First-principles data

Compound  Symmetry  Case  Method  Remark  Result
NbCr<sub>2</sub>Se<sub>6</sub>  -  neutral V<sub>Se</sub> defect (next to 1 Cr and 2 Nb) in a sheet, 27 atoms per supercell  DFT-PBEsol  -  work function 5.2 eV
Mg<sub>3</sub>Cd<sub>2</sub>HgTe<sub>6</sub>  Cm  -  DFT-PBEsol  -  energy of formation -0.6 eV per atom
Mg<sub>2</sub>CdZnO<sub>4</sub>  P-4m2  Ag<sub>Zn</sub> defect, 1 in every 8 substituted  DFT-r2SCAN  -  substitution energy 4.1 eV
KAsS<sub>3</sub>  P2<sub>1</sub>  neutral V<sub>As</sub> defect, relative to the pure elements, supercell of 30 atoms  DFT (LDA)  doubtful: it includes the strain energy of another functional's geometry  defect formation energy 1.9 eV